{"compound": "amorphous InGaZnO4 (cooled at 3 K/ps)", "system": "Ga atom (bonded to 4 O; 3.33 Å from the defect) at an O vacancy (charge 0; the missing O was bonded to 3 In and 1 Zn; nearest metals Zn at 1.7 Å, In at 1.8 Å, In at 2.6 Å, In at 3.1 Å and In at 3.3 Å)", "method": "DFT-r2SCAN", "remark": "such values missed their lab check; a learned potential made the glass", "C_Q (e²qQ/h) of ⁷¹Ga [MHz]": 8.7, "quadrupole asymmetry parameter η": 0.78}